* gas-phase reaction SnMe(NMe2)3 + HF → SnF(NMe2)3 + CH4: transition-state theory on ωB97M-V//PBE0-D3(BJ) (remark: not checked against measurements; the barrier from the reactants' complex may be much higher) log10 of the rate per molecule in s⁻¹ under 100 Pa of the co-reactant (200 °C) -7.4, log10 of the rate per molecule in s⁻¹ under 100 Pa of the co-reactant (300 °C) -5.7, log10 of the rate per molecule in s⁻¹ under 100 Pa of the co-reactant (400 °C) -4.5
* gas-phase reaction RuF5 + H2 → RuHF4 + HF: transition-state theory on CCSD(T)//PBE0-D3(BJ) (remark: not checked against measurements; oxidative addition wasn't searched) log10 of the rate per molecule in s⁻¹ under 100 Pa of the co-reactant (200 °C) -1.1, log10 of the rate per molecule in s⁻¹ under 100 Pa of the co-reactant (300 °C) -0.2, log10 of the rate per molecule in s⁻¹ under 100 Pa of the co-reactant (400 °C) 0.4